| formula | case | functional | remark | energy change on moving the solute from its most stable site in bulk Mo to this site (negative if bound) [eV] |
|---|---|---|---|---|
| interstitial C in a bcc Mo Σ27 (1 -4 1)/(-11 -4 5) asymmetric GB with 35.4° misorientation | site at rank 57 of 67 in descending stability according to a machine-learned interatomic potential, solute atoms per area 0.79 nm⁻² | r²SCAN | not checked against measurements | -0.34 |